Calculated properties

B2GP-PLYP-D3(BJ)//ωB97X-D3(BJ) run on ion-pair production in the gas phase (e + SeOCl → SeO⁺ + Cl⁻ + e) (remark: not checked against measurements) finished: thermodynamic threshold energy at 0 K = 8.52 eV
PBE0-D3(BJ)//ωB97X-D3(BJ) run on the gas-phase ion-pair formation e⁻ + Ga(O)H → GaH⁺ + O⁻ + e⁻ (remark: not checked against measurements) finished: thermodynamic threshold energy at 0 K = 11.19 eV